Computed values

We ran r2SCAN with the gap of HSE06, with independent particles on Sr₃Mg₂CdZn₃Sb₆ (Pnma, orthorhombic) and found that its film's extinction coefficient k at 365 nm is 2.81 and its film's refractive index n at 365 nm is 3.46.
We ran r2SCAN meta-GGA on Mg₅ZrTa₂N₈ (P1̄, triclinic) and found that its static permittivity is 79.
We ran r2SCAN+rVV10 on scheelite-type NaReO₄ and found that its highest vibration at Γ, without the longitudinal shift is 992 cm⁻¹, its strongest Raman line between 120 and 400 cm⁻¹ is 341 cm⁻¹, its scattering efficiency of the strongest Raman line between 120 and 400 cm⁻¹ is 109.5 10⁻⁹ per cm and steradian, its share of the strongest Raman line between 120 and 400 cm⁻¹ in the spectrum's area is 12 % and its scattering efficiency of all the Raman lines between 120 and 400 cm⁻¹, longitudinal ones aside is 297.8 10⁻⁹ per cm and steradian.
We ran r2SCAN+rVV10 on Sr2LaY2Se4I2 (P3m1) and found that its shear modulus is 16 GPa and its Young's modulus is 43 GPa.
We ran HSE06 hybrid DFT on Ba₂LaAs₂I (P3̄m1, trigonal) and found that its energy of formation is -1.7 eV per atom.
When Li₅Sr₂Mg₂O₂F₉ (P4mm, tetragonal) is calculated with r2SCAN meta-GGA, the energy of formation is -3.4 eV per atom.
We ran r2SCAN+rVV10 on La₃YSb₄Te₄ (Pmm2, orthorhombic) and found that its field gradient Vzz at Sb is -46.86 10²¹ V/m², its asymmetry η of the gradient at Sb is 0.00 and its frequency of ¹²¹Sb's highest NQR line is 184.6 MHz.
We ran r2SCAN meta-GGA on TiPdPb (P4̄m2, tetragonal) and found that its volume is 20 Å³ per atom.